crystal & symmetry & system & theory & remark & result & measured \\
\hline
PbZrO2Se & P4/mmm & at 12 GPa & DFT (PBEsol) & - & volumetric strain -8.889 % & - \\
barium lead zirconium oxide BaPbZr2O6 & Pmm2 & under uniaxial strain of +3% in the [001] direction, other dimensions fixed & rVV10 & doubtful & hole effective mass (harmonic mean over directions) 1.832 m₀ & - \\
spinel Cr2CuSe4 & - & +1.6% uniaxial strain parallel to [001] & CHGNet 0.3.0 (machine-learned potential) & - & E_strained − E_unstrained 0.359 meV/atom; applied uniaxial stress (σ > 0 for tension) 0.383 GPa & - \\
strontium mercury cadmium germanide Sr4HgCdGe2 & R-3m & - & SevenNet-l3i5 (machine-learned potential) & - & V/N 30.5 Å³ per atom & - \\
B1 GaN & - & - & DFT (PBE) & - & theoretical band-gap energy 0.61 eV & GaN (wurtzite, P63mc): band gap 3.4 eV (at Γ) \\
Ga5P2As2Sb & Imm2 & - & DFT-LDA & - & theoretical minimum vertical band gap 0.449 eV & - \\
hafnium osmium silicide HfOsSi & P-62m & +1.2% uniaxial strain parallel to [11-20] & DFT (PBEsol) & - & V/N 15.5 Å³ per atom & - \\
zirconium tin sulfide ZrSnS4 & - & isolated sheet & HSE06 hybrid DFT & - & ionization potential 7.16 eV & - \\
iridium oxide IrO2 & P42/mnm & -1.5% uniaxial strain parallel to [001] & DFT (PBEsol) & - & theoretical band-gap energy 0.00 eV & unstrained IrO2 (rutile, P42/mnm): band gap 0 eV (metallic, no gap) \\
indium gallium aluminum arsenide InGa4AlAs6 & P3m1 & - & HSE06@PBE & - & theoretical band-gap energy 0.99 eV & - \\
chalcopyrite AlCuS2 & - & - & DFT (PBEsol) & - & theoretical band-gap energy 1.76 eV & band gap 3.5 eV (chalcopyrite) \\
Ta2WMoC4 & Amm2 & - & PET-OMat-S (machine-learned potential) & - & incompressibility 315 GPa & - \\
YGaAlN3 & Cm & +3% uniaxial strain along [100] & GW (G0W0 from PBE) & - & theoretical minimum vertical band gap 3.505 eV & - \\
gallium vanadium oxide GaVO4 & Cmmm & - & PW91 & - & theoretical minimum vertical band gap 0.407 eV & - \\
Li-Rh-Pt-Bi compound LiRhPtBi & F-43m & at p = 9 GPa & WC & doubtful: the average over energy may be far from the value at the Fermi level itself, and can even change the other way & electronic DOS in a window of about ±0.2 eV centered on the Fermi energy 0.866 states/eV per atom & - \\
GeSiS2Se2 & C2 & - & PW91 & - & effective mass of electrons 0.49 m₀ & - \\